formula; case; method; remark; lower limit of log10 of the uptake rate on W(110) over that on SiO2 (350 °C); upper limit of log10 of the uptake rate on W(110) over that on SiO2 (350 °C)
bare W(110) versus amorphous SiO2 with 4.1 OH per nm²; "initial uptake of triethylaluminium after the inhibitor aniline (100 Pa; a full layer wherever it stays), precursor at 10 Pa"; transition-state theory on optB88-vdW//r2SCAN+rVV10 (no better than guessing on published processes); "r2SCAN+rVV10 missed its lab check on sticking probabilities; first steps on ideal surfaces, not a film's selectivity; one patch of a glass that a learned potential made; the limits are for a further step that takes 1 s or no time; the slab has a lower form; this approach missed its lab check on selectivity; uptake on W(110) may be too high"; -1.5; 0.0